DFT results

We ran DD-r2SCAN on C on Si's site next to Mg on Si's site in 4H-SiC (P63mc) (in its lowest form at each charge) (remark: the spin is unsure; not checked against measurements) and found that its lowest principal elastic dipole moment at charge 0 (positive sign: defect expands the lattice) is -3.2 eV, its median of the three elastic dipole tensor eigenvalues for the defect with charge 0 (positive when the crystal tends to expand) is -0.7 eV and its elastic dipole tensor, max. principal value (q = 0, > 0 for expansion) is 16.2 eV. We ran DD-r2SCAN on the Sn–Ba complex (Sn$_\text{Hf}$–Ba$_\text{Hf}$) in monoclinic HfO$_{2}$ (ground-state structure at each charge state q) (remark: the supercell may bias an open shell's anisotropy; not checked against measurements) and found that its algebraically smallest eigenvalue of P$_{ij}$, the elastic dipole tensor, in the -1 charge state with E$_{F}$ at the valence-band edge (positive if the crystal expands) is 18.8 eV, its middle of the three eigenvalues of the elastic dipole P, charge state q = -1, Fermi level pinned at the VBM, P > 0 for expansion is 24.9 eV and its P$_{max}$(q = -1, E$_{F}$ = E$_{VBM}$), largest eigenvalue of the elastic dipole tensor (positive = expansion) is 37.9 eV.